Calculated properties

| Compound | Case | Functional | Remark | Segregation energy from substitutional solution in bulk molybdenum (negative when the solute is bound) [eV] |
|---|---|---|---|---|
| Y solute at the Σ19 (116)/[1$\bar{1}$0] symmetrical tilt grain boundary of bcc Mo | on the most open Mo site of the GB, 1 solute/0.61 nm² | r2SCAN | this method missed its lab check | -2.58 |